Calculated properties

| crystal | system | functional | remark | quadrupole coupling C_Q of ¹⁷O [MHz] | field-gradient asymmetry η |
|---|---|---|---|---|---|
| amorphous InGaZnO4 of low density (5.53 g/cm³) | O atom (bonded to 2 Ga and 1 Zn; 2.72 Å from the defect) at interstitial H (charge +1; as a hydroxyl; nearest metals Zn at 2.5 Å, Ga at 2.7 Å, In at 2.8 Å, Zn at 2.9 Å and Zn at 3.0 Å) | r²SCAN | such values missed their lab check; a learned potential made the glass | 5.55 | 0.25 |